Calculated properties

compound, space group, functional, ΔH_f [eV atom⁻¹]
Ca2Au3GaGe4, "P-4m2, #115", r2SCAN meta-GGA, -0.44
C14H26N4O10, "P-1, #2", r²SCAN+rVV10, -0.56
LaFe2Al8, Pbam, r2SCAN meta-GGA, -0.35
Rb3Pa2USe6, "C2/m, #12", r²SCAN+rVV10, -1.56
Y5Co2Bi, "I4/mcm, #140", r2SCAN meta-GGA, -0.31
MgZn4O5, P3m1, r2SCAN meta-GGA, -1.88
La2AsICl, "P3m1, #156", r²SCAN+rVV10, -2.06
MgAu2Sn, "Pm, #6", r2SCAN meta-GGA, -0.32
Cs3MgBr5, "I4/mcm, #140", r²SCAN+rVV10, -1.96
SrPdCu2Si, "Imm2, #44", r2SCAN meta-GGA, -0.35
K2Zn(NH2)4, "P-1, #2", r2SCAN meta-GGA, -0.41
SrAgSn2, "Cmcm, #63", r2SCAN meta-GGA, -0.46
Y6NiSi2S14, "P3, #143", r2SCAN meta-GGA, -1.83
MgZrPd2, "Fm-3m, #225", r2SCAN meta-GGA, -0.70
LaIrAl4, "Pmma, #51", r2SCAN meta-GGA, -0.75
Mg3Rh2, "P4/mbm, #127", r2SCAN meta-GGA, -0.39
Hf2V3Ga, "R-3m, #166", r2SCAN meta-GGA, -0.19
La2Pt6Si, "C2/m, #12", r2SCAN meta-GGA, -1.08
Li2PdNpO6, "R3, #146", r2SCAN meta-GGA, -2.03
Ti3Mo3B4, Amm2, r2SCAN meta-GGA, -0.71
La3P2S, "Immm, #71", r²SCAN+rVV10, -2.09
Rh4Zn3Ge, "P4/mmm, #123", r2SCAN meta-GGA, -0.55
Nb2Rh9Zn, P4/mmm, r2SCAN meta-GGA, -0.44
La2RhPtSi4, "Amm2, #38", r2SCAN meta-GGA, -0.97
NiPdP, "P4/nmm, #129", r2SCAN meta-GGA, -0.48
FeRh2Ir, Cm, r2SCAN meta-GGA, -0.10
La12Co5Bi, "Immm, #71", r2SCAN meta-GGA, -0.15
TlNpO2(CO3), P63/mmc, r²SCAN+U, -2.26
C10H6N2O4Se2, "P2_1/c, #14", r²SCAN+rVV10, -0.22
MoCrRhIr, Pmmm, r2SCAN meta-GGA, -0.17
MgRh3O6, "P2/m, #10", r2SCAN meta-GGA, -1.26
La6PdAg2, "Amm2, #38", r2SCAN meta-GGA, -0.28